Within PBEsol, V8Mo4Cr (110) (space group C2/m, #12) (7.6 Å film) is found to have a surface energy of 3.28 J/m².